First-principles data

PBEsol on HSE06 geometries gives W on In's site next to a vacancy of In in bixbyite In2O3 (Ia-3) (charge +1, spin 1/2, on the In site with 6 O at a mean 2.18 Å and the In site with 6 O at a mean 2.19 Å, about C1 symmetry, nucleus: In with 6 O at 2.07 to 2.30 Å, 2.3 Å from the atom with the most spin) (remark: this charge is never the stable one) a CQ(¹¹⁵In) of 89.3 MHz and a Voronoi atomic spin population ρ of -0.005 electrons.